tetragonal Fe2 Ni1 Rh9 (space group P4/mmm) was studied in r²SCAN with spin–orbit coupling, where its magnetic anisotropy constant K equals -0.94 MJ/m³ and its E_MCA equals -0.31 meV per magnetic atom.
tetragonal Ir4 Ni1 Rh4 (space group I4/mmm) was studied in r²SCAN with spin–orbit coupling, where its magnetic anisotropy constant K equals -0.93 MJ/m³ and its E_MCA equals -0.71 meV per magnetic atom.
tetragonal Fe4 Mg1 Rh5 (space group P4/mmm) was studied in r²SCAN with spin–orbit coupling, where its magnetic anisotropy constant K equals -0.36 MJ/m³ and its E_MCA equals -0.076 meV per magnetic atom.
Within r²SCAN with spin–orbit coupling, orthorhombic Mn2 Pt1 Zr6 (space group Immm) is found to have a magnetic anisotropy constant K of 0.047 MJ/m³ and an E_MCA of 0.026 meV per magnetic atom.